1. cubic Cu₃Co (space group Fm3̄m), (110) face, slab thickness = 4.1 Å: GGA-PBE magnetic moment per atom 0.43 μB per atom